Calculated properties

PBE0-D3(BJ) on r2SCAN+rVV10 geometries run on Al2SiO5 (amorphous), one H2 molecule, at one cell's limiting aperture, a ring window of 5 Al, 1 Si and 6 O atoms, centered 1.75 Å from the closest atom of the undeformed glass, nearest contact H–O 1.90 Å (remark: not checked against measurements; a learned potential made the glass; counted from a lower form of the glass) finished: diffusion energy barrier ΔE_diff (top of the easiest pathway through the glass, with the lowest-energy site as zero) = 1.28 eV